We ran PET-OMat-S (machine-learned potential) on Cu3Sr (R-3m) and found that its bulk modulus is 53 GPa.